DFT results

With r2SCAN+rVV10, we obtain for amorphous SiCaON (29.5 at.% Si, 13.2 at.% Ca, 27.5 at.% O and 29.8 at.% N) (remark: a learned potential made the glass; this method failed its lab check; its conductivities tend to be low) an Allen-Feldman thermal conductivity at 600 K of 1.13 W m-1 K-1.
Calculations on amorphous H₀.₄₈Si₀.₃C₀.₁₇N₀.₀₅ (density 2.214 g/cm³) with r2SCAN+rVV10 (remark: a learned potential made the glass; this method failed its lab check; its conductivities tend to be low) yield an Allen-Feldman thermal conductivity at 600 K of 1.09 W m-1 K-1.
Calculations on amorphous Si95Li5 oxide with r2SCAN+rVV10 (remark: a learned potential made the glass; this method failed its lab check; its conductivities tend to be low) yield an Allen-Feldman thermal conductivity at 600 K of 1.17 W m-1 K-1.
Calculations on amorphous Si0.183C0.606N0.211:H (29 at.% H, density 1.940 g/cm³) with r2SCAN+rVV10 (remark: a learned potential made the glass; this method failed its lab check; its conductivities tend to be low) yield an Allen-Feldman thermal conductivity at 600 K of 1.04 W m-1 K-1.
With r2SCAN+rVV10, we obtain for amorphous Sn73Ga21Zr6 oxide (remark: a learned potential made the glass; this method failed its lab check; its conductivities tend to be low) an Allen-Feldman thermal conductivity at 100 K of 0.457 W m-1 K-1, an Allen-Feldman thermal conductivity at 150 K of 0.621 W m-1 K-1, an Allen-Feldman thermal conductivity at 200 K of 0.735 W m-1 K-1, an Allen-Feldman thermal conductivity at 250 K of 0.816 W m-1 K-1, an Allen-Feldman thermal conductivity at 400 K of 0.945 W m-1 K-1 and an Allen-Feldman thermal conductivity at 500 K of 0.984 W m-1 K-1.
With r2SCAN+rVV10, we obtain for amorphous Te-Si-Se (12 at.% Si and 8 at.% Se, balance Te) (remark: a learned potential made the glass; this method failed its lab check; its conductivities tend to be low) an Allen-Feldman thermal conductivity at 600 K of 0.130 W m-1 K-1.
With r2SCAN+rVV10, we obtain for amorphous hafnium aluminum oxide (Hf0.7Al0.3O1.85) (remark: a learned potential made the glass; this method failed its lab check; its conductivities tend to be low) an Allen-Feldman thermal conductivity at 600 K of 1.03 W m-1 K-1.
Calculations on amorphous SnAs5SbTe3 with r2SCAN+rVV10 (remark: a learned potential made the glass; this method failed its lab check; its conductivities tend to be low) yield an Allen-Feldman thermal conductivity at 600 K of 0.156 W m-1 K-1.